* Rb2PdF5 (P4/mmm, #123), bromine at the fluorine position (Br_F) (6-fold site), substituted fraction x = 1/20: WC (remark: doubtful: it includes the strain energy of another functional's geometry) energy of substitution 2.0 eV
* NbW3Si8 (P4/mmm, #123), antimony at the silicon position (Sb_Si) (site 4 of 4), substituted fraction x = 1/32: DFT-HSE06 electronic density of states near the Fermi level (within about 0.4 eV) 0.150 states/eV per atom
* lithium hexahydridoplatinate(IV) (Fm-3m, #225): DFT-PBEsol theoretical largest gap near EF 2.539 eV, theoretical HOMO-LUMO gap 2.539 eV
* Ru3Sn7 (Im-3m, #229), copper at the tin position (Cu_Sn) (7-fold site), substituted fraction x = 1/28: DFT-r2SCAN (remark: doubtful) energy of substitution 1.8 eV
* In8Se, (100)-cut slab, ~11 Å thick: DFT-HSE06 work function φ 3.9 eV
* Ge2Si (C2, #5): DFT-HSE06 ΔHf 0.2 eV per atom
* ordered BaMg0.25Zn0.75Ge (Imm2, #44): SevenNet-0 (machine-learned potential) atomic volume 29 Å³/atom
* MgZn4S4Se (Imm2), Al substituting for Mg, 1 in 5: DFT-r2SCAN lattice constant a 3.903 Å, cell length b 3.901 Å, cell parameter along the c axis 27.39 Å, doped-site bond distance d_avg, averaged over the 4 nearest neighbours 2.285 Å, atomic volume change ΔΩ/Ω0 0.338 %